rupture of the Si–N linkage upon HF2⁻ attack on SiF3–NHSiF3 (a molecular model of silicon nitride) in aqueous media, associative attack at 1 molar etchant, with 3 more water molecules included explicitly / ωB97M-V/SMD//B3LYP-D4 (remark: this method missed its lab check) / ΔE_elec of the reactant complex vs. separated reactants: -37.3 kJ/mol / electronic energy of the first transition state (Si-O bond formation) relative to the separated reactants: -37.7 kJ/mol / ΔE_el (separated reactants → INT1 adduct): -79.8 kJ/mol / electronic energy of TS2 (2 H transfers) relative to the separated reactants: -76.5 kJ/mol / electronic energy change on forming the second intermediate (an adduct) from the isolated reactants: -93.1 kJ/mol / electronic energy of the third transition state relative to the separated reactants (Si-F forms and 2 H transfers): -54.3 kJ/mol
the aqueous cleavage of the Si-H bond of SiF3-H by NH2O⁻, 3 further explicit waters, etchant at 1 mol/L, associative path / ωB97M-V/SMD//B3LYP-D4 (remark: this method missed its lab check) / ΔE_elec of the reactant complex vs. separated reactants: -9.7 kJ/mol / ΔE_el (separated reactants → INT1 adduct): -136.6 kJ/mol / TS2 electronic energy referenced to the free reactants (Si-O bond-forming step): -116.0 kJ/mol / electronic energy change on forming the second intermediate (an adduct) from the isolated reactants: -124.5 kJ/mol / ΔE(TS3, H transfer) relative to isolated reactants: -115.9 kJ/mol / relative electronic energy of intermediate 3 (adduct, separated reactants as zero): -145.6 kJ/mol
the aqueous cleavage of the Si-H bond of Si(OH)-H on an edge of a ten-atom cage cut from silicon and capped with H, as on a (100) face (a cluster model of silicon) by HF with H3O⁺, 3 further explicit waters, etchant at 1 mol/L, its parts already together, associative path / ωB97M-V/SMD//B3LYP-D4 (remark: this method missed its lab check) / ΔE_elec of the reactant complex vs. separated reactants: -42.5 kJ/mol / electronic energy of the first transition state (Si–F bond formation with hydrogen transfer) with respect to the isolated reactants: -18.6 kJ/mol / adduct-intermediate electronic energy measured from the reactants at infinite separation: -39.2 kJ/mol / electronic energy of the second transition state relative to the separated reactants (Si-H breaks and 2 H transfers): 18.1 kJ/mol / product complex (PC) electronic energy relative to infinitely separated reactants: -117.2 kJ/mol
the aqueous cleavage of the Si-O bond of Si(OSiH3)(OH)2-OH (a cluster model of SiO2) by water, 3 further explicit waters, in pure water, associative path / ωB97M-V/SMD//B3LYP-D4 (remark: this method missed its lab check) / ΔE_elec of the reactant complex vs. separated reactants: -39.5 kJ/mol / electronic energy of the first transition state (Si-O bond formation) relative to the separated reactants: -6.9 kJ/mol / ΔE_el (separated reactants → INT1 adduct): -10.3 kJ/mol / electronic energy of TS2 (2 H transfers) relative to the separated reactants: 20.3 kJ/mol / electronic energy change on forming the second intermediate (an adduct) from the isolated reactants: 15.4 kJ/mol / ΔE_elec of the third TS (2 H transfers) relative to the isolated reactants: 22.3 kJ/mol
aqueous cleavage of the B-N bond of B(NH2)2-NHB(NH2)2 (a cluster model of boron nitride) by water, assisted by H3PO4, associative attack at 1 molar etchant, with 3 more water molecules included explicitly / ωB97M-V/SMD//B3LYP-D4 (remark: this method missed its lab check) / ΔE_elec of the reactant complex vs. separated reactants: -79.5 kJ/mol / electronic energy of the first transition state (B–O bond formation with hydrogen transfer) with respect to the isolated reactants: -56.7 kJ/mol / ΔE_el (separated reactants → INT1 adduct): -99.0 kJ/mol / electronic energy ΔE of the second TS (transfer of H) measured from the separated reactants: -97.3 kJ/mol / electronic energy change on forming the second intermediate (an adduct) from the isolated reactants: -138.1 kJ/mol / ΔE(TS3, H transfer) relative to isolated reactants: -120.8 kJ/mol
neutral aqueous hydrolysis of TaO(OH)2–OTaO(OH)2 (a cluster mimicking Ta2O5) at the Ta–O bond, +3 explicit H2O, pure H2O, hydrolysis / ωB97M-V/SMD//B3LYP-D4 (remark: this method missed its lab check; includes the metal's uptake of water; the metal may hold too few waters; forms with a further bridge, which can be much lower, were left out) / ΔE_elec of the reactant complex vs. separated reactants: -155.8 kJ/mol / electronic energy of the transition state relative to the separated reactants (Ta-O breaks and H transfer): -98.4 kJ/mol
In-As bond breaking by OH⁻(aq) in InAs modeled as an In(OH)2(H2O)-AsH2 cluster, no added explicit waters, c(etchant) = 1 mol dm⁻³, via hydrolysis / ωB97M-V/SMD//B3LYP-D4 (remark: this method missed its lab check; includes the metal's uptake of water; the metal may hold too few waters; with so few waters the separated reactants lie too high, so the etchant seems too reactive) / ΔE_elec of the reactant complex vs. separated reactants: -113.7 kJ/mol / electronic energy of the first TS for In–As cleavage with In–O formation, relative to separated reactants: -2.9 kJ/mol / electronic energy of the intermediate relative to the separated reactants (with the bond broken and no new group other than water on the metal): 0.9 kJ/mol / electronic energy ΔE of the second TS (transfer of H) measured from the separated reactants: 13.3 kJ/mol / product complex (PC) electronic energy relative to infinitely separated reactants: -53.0 kJ/mol
the aqueous cleavage of the Si-O bond of SiF-O at a bridgehead of the cage Si(OSiH2O)3SiH (a cluster model of SiO2) by HF2⁻, 3 further explicit waters, etchant at 1 mol/L, associative path / ωB97M-V/SMD//B3LYP-D4 (remark: this method missed its lab check) / ΔE_elec of the reactant complex vs. separated reactants: -30.9 kJ/mol / electronic energy of the first transition state (Si-F bond formation) relative to the separated reactants: -23.5 kJ/mol / adduct-intermediate electronic energy measured from the reactants at infinite separation: -55.9 kJ/mol / electronic energy of TS2 (Si-O bond cleavage and H transfer) relative to the separated reactants: -29.2 kJ/mol / product complex (PC) electronic energy relative to infinitely separated reactants: -96.0 kJ/mol
cleavage of the Si–O bond in Si(OH)3-OH by aqueous H3PO4, associative attack at 1 molar etchant, with 6 more water molecules included explicitly / ωB97M-V/SMD//B3LYP-D4 (remark: this method missed its lab check) / ΔE_elec of the reactant complex vs. separated reactants: -47.9 kJ/mol / electronic energy of the first transition state (Si-O bond formation) relative to the separated reactants: -8.2 kJ/mol / ΔE_el (separated reactants → INT1 adduct): -22.3 kJ/mol / electronic energy ΔE of the second TS (transfer of H) measured from the separated reactants: -4.3 kJ/mol / electronic energy change on forming the second intermediate (an adduct) from the isolated reactants: -23.4 kJ/mol / electronic energy of TS3 (Si-O bond cleavage) relative to the separated reactants: -16.9 kJ/mol
the aqueous oxidation of the Si-Si bond of Si(SiH3)F2-SiH3 (a cluster model of silicon) by HO2⁻, 2 further explicit waters, etchant at 1 mol/L, multistep oxidation / ωB97M-V/SMD//B3LYP-D4 (remark: this method missed its lab check) / ΔE_elec of the reactant complex vs. separated reactants: -35.6 kJ/mol / electronic energy of the first transition state (Si-O bond formation) relative to the separated reactants: -34.2 kJ/mol / adduct-intermediate electronic energy measured from the reactants at infinite separation: -115.3 kJ/mol / ΔE(TS2) relative to separated reactants, Si-O formation with Si-Si and O-O cleavage and H transfer: -83.0 kJ/mol / product complex (PC) electronic energy relative to infinitely separated reactants: -674.1 kJ/mol
aqueous-phase reaction of OH⁻ with SiH(SiH3)2-SiH3 (Si cluster model) that breaks the Si-Si bond, no added explicit waters, c(etchant) = 1 mol dm⁻³, via an associative pathway / ωB97M-V/SMD//B3LYP-D4 (remark: this method missed its lab check; with so few waters the separated reactants lie too high, so the etchant seems too reactive) / ΔE_elec of the reactant complex vs. separated reactants: -7.8 kJ/mol / electronic energy of the first transition state (Si-O bond formation) relative to the separated reactants: -4.9 kJ/mol / ΔE_el (separated reactants → INT1 adduct): -55.2 kJ/mol / relative electronic energy of TS2 (Si–Si scission, separated reactants = 0): -28.3 kJ/mol / electronic energy of IM2 (bond cleaved, new group attached to the centre) with respect to the isolated reactants: -41.4 kJ/mol / ΔE(TS3, H transfer) relative to isolated reactants: -23.8 kJ/mol
acid hydrolysis of the Ge–O bond in the GeO2 cluster model Ge(OH)3-OGe(OH)3 by aqueous H3O⁺, associative path, 1 extra explicit water, 1 M etchant / ωB97M-V/SMD//B3LYP-D4 (remark: this method missed its lab check; with so few waters the separated reactants lie too high, so the etchant seems too reactive) / ΔE_elec of the reactant complex vs. separated reactants: -57.7 kJ/mol / electronic energy of the first transition state (Ge-O bond formation) relative to the separated reactants: -34.0 kJ/mol / ΔE_el (separated reactants → INT1 adduct): -38.9 kJ/mol / electronic energy ΔE of the second TS (transfer of H) measured from the separated reactants: -18.3 kJ/mol / electronic energy change on forming the second intermediate (an adduct) from the isolated reactants: -26.4 kJ/mol / electronic energy change from the separated reactants to the third transition state, in which the Ge–O bond is cleaved and H is transferred: -9.8 kJ/mol